First-principles data

LC-ωPBE-D3(BJ)/SMD//B3LYP-D4 run on wet-etch step in which aqueous HF2⁻ cleaves the Ge-H bond of the Ge cluster model Ge(GeH3)(OH)2-H, with 3 extra explicit water molecules and 1 M etchant, via an associative route (remark: this method missed its lab check) finished: Gibbs free energy of association of the separated reactants into the reactant complex at 25 °C = 24.4 kJ mol⁻¹, first transition-state free energy referenced to the reactants at infinite separation (germanium–fluorine bond formation, 25 °C) = 53.8 kJ mol⁻¹, Gibbs free energy of the intermediate (adduct) relative to the separated reactants at 25 °C = 48.2 kJ mol⁻¹, Gibbs free energy of TS2 (Ge–H bond cleavage with H transfer) relative to the separated reactants at 25 °C = 122.4 kJ mol⁻¹, relative free energy of the product complex (PC) at 25 °C, with the sum of the isolated reactants set to zero = 3.4 kJ mol⁻¹
r²SCAN-D4/SMD//B3LYP-D4 run on the aqueous cleavage of the Si-Si bond of Si(SiH3)3-SiH3 (a cluster model of silicon) by water, 3 further explicit waters, in pure water, direct path with no adduct (remark: this method missed its lab check) finished: Gibbs free energy of association of the separated reactants into the reactant complex at 25 °C = 21.6 kJ mol⁻¹, Gibbs energy of activation Δ‡G at 25 °C for step 1 (silicon–oxygen bond formation, silicon–silicon bond cleavage and hydrogen transfer) referenced to the separated reactants = 150.6 kJ mol⁻¹, intermediate free energy referenced to the free reactants (bond broken, entering group bonded to the centre, 25 °C) = 133.8 kJ mol⁻¹, relative free energy of the product complex (PC) at 25 °C, with the sum of the isolated reactants set to zero = -10.8 kJ mol⁻¹